We ran DFT-r2SCAN on a Zn atom (bonded to 5 O; 3.98 Å from the defect) at an O vacancy holding one H (charge -1; as H on metal; the missing O was bonded to 1 Ga and 3 Zn; nearest metals Zn at 1.8 Å, Zn at 1.9 Å, Zn at 1.9 Å, Ga at 2.3 Å and Zn at 3.2 Å) in amorphous ternary oxide containing gallium and zinc in a mole ratio of 1 to 2 (remark: not checked against measurements; a learned potential made the glass; metals trap two of the electrons, and in HSE06 such forms are almost never as stable as charge +1; without the cell's charged background, about 0.2 eV higher per unit of positive charge; with the core hole its sign may differ) and found that its Zn 1s XPS binding energy shift (initial-state approximation) referenced to the mean of all Zn sites in the defect-free film is 0.08 eV and its change in the atom's initial-state Zn 1s binding energy on introducing the defect is -0.11 eV. When a Zn atom (bonded to 4 O; 2.09 Å from the defect) at an O vacancy (charge 0; the missing O was bonded to 2 Ga and 1 Zn; nearest metals Ga at 1.2 Å, Ga at 1.6 Å, Zn at 2.1 Å, Zn at 2.8 Å and Ga at 3.2 Å) in amorphous ternary oxide containing gallium and zinc in a mole ratio of 1 to 1 is calculated with DFT-r2SCAN (remark: not checked against measurements; a learned potential made the glass; with the core hole its sign may differ), the Zn 1s XPS binding energy shift (initial-state approximation) referenced to the mean of all Zn sites in the defect-free film is 0.78 eV and the change in the atom's initial-state Zn 1s binding energy on introducing the defect is 0.51 eV. When a Zn atom (bonded to 3 O; to 4 O without the defect; 3.49 Å from the defect) at interstitial H (charge -1; as a hydroxyl; nearest metals Zn at 2.4 Å, Zn at 2.5 Å, Zn at 2.5 Å, Zn at 2.5 Å and In at 3.1 Å) in amorphous ternary oxide containing indium and zinc in a mole ratio of 1 to 2 is calculated with DFT-r2SCAN (remark: not checked against measurements; a learned potential made the glass; it may ionize in a larger cell; metals trap two of the electrons, and in HSE06 such forms are almost never as stable as charge +1; includes a lasting rearrangement of the glass; without the cell's charged background, about 0.2 eV higher per unit of positive charge; with the core hole its sign may differ), the Zn 1s XPS binding energy shift (initial-state approximation) referenced to the mean of all Zn sites in the defect-free film is 0.54 eV and the change in the atom's initial-state Zn 1s binding energy on introducing the defect is 0.24 eV. We ran DFT-r2SCAN on a Zn atom (bonded to 4 O; 2.71 Å from the defect) at an O vacancy holding two H (charge +2; as one H on metal and a hydroxyl; the missing O was bonded to 4 Zn; nearest metals Zn at 1.9 Å, Zn at 1.9 Å, Zn at 2.1 Å, Zn at 3.2 Å and Zn at 3.4 Å) in amorphous ternary oxide containing indium and zinc in a mole ratio of 1 to 3 (remark: not checked against measurements; a learned potential made the glass; without the cell's charged background, about 0.2 eV higher per unit of positive charge; with the core hole its sign may differ) and found that its Zn 1s XPS binding energy shift (initial-state approximation) referenced to the mean of all Zn sites in the defect-free film is 0.07 eV and its change in the atom's initial-state Zn 1s binding energy on introducing the defect is -0.04 eV. We ran DFT-r2SCAN on a Zn atom (with a share of the trapped electrons; neighbours O at 2.00, 2.06 and 2.12 Å; nearest metal Ga at 2.55 Å; 2.35 Å from the defect) at interstitial H (charge -1; as a hydroxyl; nearest metals Ga at 2.3 Å, Zn at 2.3 Å, Zn at 2.6 Å, Zn at 2.7 Å and Zn at 2.8 Å) in amorphous In-Ga-Zn oxide (In:Ga:Zn = 1:3:6) (remark: not checked against measurements; a learned potential made the glass; metals trap two of the electrons, and in HSE06 such forms are almost never as stable as charge +1; without the cell's charged background, about 0.2 eV higher per unit of positive charge; with the core hole its sign may differ) and found that its Zn 1s XPS binding energy shift (initial-state approximation) referenced to the mean of all Zn sites in the defect-free film is 0.60 eV and its change in the atom's initial-state Zn 1s binding energy on introducing the defect is 0.54 eV. We ran DFT-r2SCAN on a Zn atom (bonded to 4 O; 3.33 Å from the defect) at an O vacancy holding one H (charge -1; as H on metal; the missing O was bonded to 3 Ga; nearest metals Ga at 1.5 Å, Ga at 2.0 Å, Zn at 2.7 Å, Ga at 2.8 Å and Zn at 3.4 Å) in amorphous Ga-Zn oxide (Ga:Zn = 2:1) (remark: not checked against measurements; a learned potential made the glass; metals trap two of the electrons; without the cell's charged background, about 0.2 eV higher per unit of positive charge; with the core hole its sign may differ) and found that its Zn 1s XPS binding energy shift (initial-state approximation) referenced to the mean of all Zn sites in the defect-free film is -0.06 eV and its change in the atom's initial-state Zn 1s binding energy on introducing the defect is -0.22 eV. When a Zn atom (bonded to 4 O; 3.08 Å from the defect) at interstitial H (charge +1; as a hydroxyl; nearest metals Zn at 2.2 Å, Zn at 2.4 Å, Zn at 2.5 Å, Zn at 2.6 Å and Zn at 3.0 Å) in amorphous ternary oxide containing indium and zinc in a mole ratio of 1 to 5 is calculated with DFT-r2SCAN (remark: not checked against measurements; a learned potential made the glass; includes a lasting rearrangement of the glass; without the cell's charged background, about 0.2 eV higher per unit of positive charge; with the core hole its sign may differ), the Zn 1s XPS binding energy shift (initial-state approximation) referenced to the mean of all Zn sites in the defect-free film is 0.10 eV and the change in the atom's initial-state Zn 1s binding energy on introducing the defect is -0.05 eV. We ran DFT-r2SCAN on a Zn atom (bonded to 4 O; 3.24 Å from the defect) at an O vacancy (charge +2; the missing O was bonded to 1 Ga and 2 Zn; nearest metals Ga at 2.4 Å, Zn at 2.7 Å, Zn at 2.7 Å, Zn at 2.7 Å and Zn at 2.8 Å) in amorphous ternary oxide containing gallium and zinc in a mole ratio of 1 to 5 (remark: not checked against measurements; a learned potential made the glass; without the cell's charged background, about 0.2 eV higher per unit of positive charge; with the core hole its sign may differ) and found that its Zn 1s XPS binding energy shift (initial-state approximation) referenced to the mean of all Zn sites in the defect-free film is -0.10 eV and its change in the atom's initial-state Zn 1s binding energy on introducing the defect is 0.03 eV. We ran DFT-r2SCAN on a Zn atom (bonded to 4 O; 3.11 Å from the defect) at interstitial H (charge +1; as a hydroxyl; nearest metals In at 2.5 Å, In at 2.7 Å, In at 2.8 Å, Zn at 2.9 Å and Zn at 3.1 Å) in amorphous In-Ga-Zn oxide (In:Ga:Zn = 2:1:3) (remark: not checked against measurements; a learned potential made the glass; without the cell's charged background, about 0.2 eV higher per unit of positive charge; with the core hole its sign may differ) and found that its Zn 1s XPS binding energy shift (initial-state approximation) referenced to the mean of all Zn sites in the defect-free film is 0.23 eV and its change in the atom's initial-state Zn 1s binding energy on introducing the defect is 0.01 eV. When a Zn atom (bonded to 4 O; 3.70 Å from the defect) at an O vacancy (charge 0; the missing O was bonded to 2 In, 1 Ga and 1 Zn; nearest metals Ga at 1.6 Å, In at 1.9 Å, Zn at 2.3 Å, In at 2.7 Å and Ga at 3.0 Å) in In-Ga-Zn oxide (amorphous, 1:1:2 metal atomic ratio) is calculated with DFT-r2SCAN (remark: not checked against measurements; a learned potential made the glass; includes a lasting rearrangement of the glass; with the core hole its sign may differ), the Zn 1s XPS binding energy shift (initial-state approximation) referenced to the mean of all Zn sites in the defect-free film is 0.53 eV and the change in the atom's initial-state Zn 1s binding energy on introducing the defect is 0.04 eV. We ran DFT-r2SCAN on a Zn atom (bonded to 4 O; 3.59 Å from the defect) at an O vacancy with one H 2.9 Å away (charge -1; as H on metal; the missing O was bonded to 2 Ga and 1 Zn; the metals nearest to the vacant site are In at 2.1 Å, In at 2.1 Å, Zn at 2.2 Å, Zn at 3.3 Å and Ga at 3.4 Å) in In-Ga-Zn oxide (amorphous, 2:1:2 metal atomic ratio) (remark: not checked against measurements; a learned potential made the glass; it may ionize in a larger cell; metals trap two of the electrons, and in HSE06 such forms are almost never as stable as charge +1; includes a lasting rearrangement of the glass; without the cell's charged background, about 0.2 eV higher per unit of positive charge; with the core hole its sign may differ) and found that its Zn 1s XPS binding energy shift (initial-state approximation) referenced to the mean of all Zn sites in the defect-free film is 0.73 eV and its change in the atom's initial-state Zn 1s binding energy on introducing the defect is 0.53 eV. We ran DFT-r2SCAN on a Zn atom (bonded to 4 O; 2.97 Å from the defect) at an O vacancy holding two H (charge 0; as two H on metals; the missing O was bonded to 2 In and 2 Zn; nearest metals In at 2.0 Å, Zn at 2.1 Å, Zn at 2.2 Å, In at 2.9 Å and Ga at 3.1 Å) in amorphous In-Ga-Zn oxide (In:Ga:Zn = 1:1:4) (remark: not checked against measurements; a learned potential made the glass; with the core hole its sign may differ) and found that its Zn 1s XPS binding energy shift (initial-state approximation) referenced to the mean of all Zn sites in the defect-free film is -0.02 eV and its change in the atom's initial-state Zn 1s binding energy on introducing the defect is 0.05 eV.